Task: estimate the r²SCAN+rVV10 result for the etch step CH3Cl(g) → CH3 (on 1 Ru) + Cl (on 1 Ru) (CH3Cl breaking its C-Cl bond) on bare RuO2(110) (1.18 nm² cell) (remark: r2SCAN+rVV10's magnetism here may be an artefact).
Answer: Cl-C separation at the saddle point (bond broken in the reaction) 2.29 Å and ν<sub>imag</sub> of the transition state (lower bound) 230 1/cm